Simulation summary

monoclinic Cr2 Ni1 S4 (space group C2/m, No. 12) (at T = 600 K) was studied in r2SCAN, where its median mean free path (MFP) of heat-conducting phonons equals 15 nm, its median group velocity of heat-carrying phonons equals 3.3 km/s and its κ-weighted median phonon relaxation time equals 4.0 ps.